Simulation summary

Within HSE06 hybrid DFT, ordered Sc$_3$Si$_{0.5}$Ge$_{0.5}$C (space group Fm$\bar{3}$m) (-0.8% (001) biaxial strain) is found to have a computed band gap of 0.00 eV.
Ba$_2$Sr$_3$Pd (space group Immm) was studied in HSE06 hybrid DFT, where its bulk modulus equals 13 GPa.
Within HSE06 hybrid DFT, La4S2TeSeH4 (space group C2/m) (-0.75% biaxial strain in the (010) plane) is found to have a computed smallest direct gap of 2.840 eV.
CdIr$_2$Ge$_2$ (space group I4/mmm) was studied in DFT (PBEsol), where its density equals 12.41 g/cm³, its mean distance to the nearest neighbour equals 2.569 Å, its lattice constant a equals 4.189 Å, its lattice constant c equals 9.793 Å and its mean distance from the Cd site to its 16 nearest neighbours equals 3.207 Å.